First-principles data

compound	system	method	remark	ΔE_ads relative to the clean surface (positive = weaker adsorption) [eV]
TiCpCl3 adsorbed on Al-terminated Al3Ti(110) precovered with 8.6 Cl per nm²	A = 1.4 nm²	r²SCAN+rVV10//rev-vdW-DF2	the same calculation in rev-vdW-DF2 missed its lab check on clean surfaces; the surface itself rearranges; an adsorbed state may be short-lived; may include the slab's own magnetism; may include a further rebuilding of the surface; the layer is metastable; it binds differently on the clean surface	0.57
MoOCl3 adsorbed on Mo(110) with an Cl precoverage of 8.0 nm⁻²	A = 1.12 nm²	RPBE//rev-vdW-DF2	the same calculation in rev-vdW-DF2 missed its lab check on clean surfaces; the layer rearranges into a higher form than its reference, and a lower one may exist; an adsorbed state may be short-lived; it may split as it lands	5.02
NO adsorbate on Rh(111) with a preadsorbed Me-amd density of 2.5 nm⁻²	1.57 nm² cell, Me-amd: N,N'-dimethylacetamidinate	rev-vdW-DF2	this method missed its lab check on clean surfaces; the clean surface's cell may differ in width	-0.23
H2 adsorbed on the MeCp-precovered Ru(0001) surface (2.5 MeCp/nm²)	A = 1.59 nm²	r²SCAN+rVV10//rev-vdW-DF2	the same calculation in rev-vdW-DF2 missed its lab check on clean surfaces; an adsorbed state may be short-lived; it may split as it lands; the clean surface's cell may differ in width	0.16
Ru(CO)4 adsorbed on Ru/Si-terminated CsCl-type RuSi(110) precovered with 6.2 CH3 per nm²	A = 0.97 nm²	rev-vdW-DF2	this method missed its lab check on clean surfaces; the surface itself rearranges; an adsorbed state may be short-lived; it may split as it lands	0.81
atomic H adsorbed on Al-terminated θ-CuAl2(001) precovered with 2.2 Me-amd per nm²	1.83 nm² cell, Me-amd: N,N'-dimethylacetamidinate	rev-vdW-DF2	this method missed its lab check on clean surfaces; the layer has a lower arrangement that the search missed; the clean surface's cell may differ in width	-0.18
SiH3CH3 adsorbed on Si-terminated MnP-type RhSi(011) (axes b < a < c) precovered with 4.4 PF3 per nm²	A = 1.58 nm²	optB88-vdW//rev-vdW-DF2	the same calculation in rev-vdW-DF2 missed its lab check on clean surfaces; it binds differently on the clean surface	0.04
SiH2I adsorbed on Co/Si-terminated CoSi(100) precovered with 1.9 (Cp) per nm²	1.56 nm² cell	rev-vdW-DF2	this method missed its lab check on clean surfaces; the clean surface's cell may differ in width	0.11
AlH3(N(CH3)3) adsorbed on Al-terminated RuAl(100) precovered with 1.9 dmbd per nm²	1.61 nm² cell, dmbd: 2,3-dimethylbutadiene	r²SCAN+rVV10//rev-vdW-DF2	the same calculation in rev-vdW-DF2 missed its lab check on clean surfaces; the clean surface's cell may differ in width	0.10
SiHI2 on PF3-precovered (2.9 nm⁻²) Ni-terminated δ-Ni2Si(100), b<a<c	A = 1.05 nm²	r²SCAN+rVV10//rev-vdW-DF2	the same calculation in rev-vdW-DF2 missed its lab check on clean surfaces; the layer rearranges into a higher form than its reference, and a lower one may exist; an adsorbed state may be short-lived	0.63
N(CH3)2-precovered (3.9 nm⁻²), Si-terminated TaSi2(10-12) with adsorbed SiH3N(CH3)2	A = 1.53 nm²	rev-vdW-DF2	this method missed its lab check on clean surfaces; an adsorbed state may be short-lived; it may split as it lands; it binds differently on the clean surface	1.29
(CH3)2NNH2(ads) on Ir(111) with an initial EtCp coverage of 1.9 per nm²	A = 1.61 nm²	rev-vdW-DF2	this method missed its lab check on clean surfaces; the clean surface's cell may differ in width	0.62
SiCl4 adsorbed on a silicon-terminated Mo3Si(110) slab precovered with 4.4 chlorine atoms per nm²	A = 1.35 nm²	rev-vdW-DF2	this method missed its lab check on clean surfaces; it binds differently on the clean surface	-0.08
Mo(CO)6 on Si-terminated tetragonal MoSi2(112) with 4.8 preadsorbed H atoms per nm²	cell cross-section 1.65 nm^2	RPBE//rev-vdW-DF2	the same calculation in rev-vdW-DF2 missed its lab check on clean surfaces; an adsorbed state may be short-lived; it binds differently on the clean surface	-0.73
SiH2I2(ads) on TiSi2(111) (C54 phase, Si-terminated, precovered with N(CH3)2 at 3.7 × 10¹⁴ cm⁻²)	A = 1.36 nm²	r²SCAN+rVV10//rev-vdW-DF2	the same calculation in rev-vdW-DF2 missed its lab check on clean surfaces; it may split as it lands; a pose with a barely broken bond is lower; an adsorbed state may be short-lived; it binds differently on the clean surface	0.05
SiH4 adsorbed on Si-terminated IrSi(011) (axes b < a < c) precovered with 8.9 Cl per nm²	1.57 nm² cell	optB88-vdW//rev-vdW-DF2	the same calculation in rev-vdW-DF2 missed its lab check on clean surfaces; an adsorbed state may be short-lived	0.01
TiI4 adsorbed on Al-terminated γ-TiAl(110) precovered with 8.8 H per nm²	A = 1.37 nm²	RPBE//rev-vdW-DF2	the same calculation in rev-vdW-DF2 missed its lab check on clean surfaces; may include the slab's own magnetism; it binds differently on the clean surface	-1.36
CH3-precovered (7.2 nm⁻²), Al-terminated Al3Ta(110) with adsorbed Ta(CH3)3Cl2	A = 1.4 nm²	RPBE//rev-vdW-DF2	the same calculation in rev-vdW-DF2 missed its lab check on clean surfaces; the layer has a lower arrangement that the search missed; it binds differently on the clean surface	0.10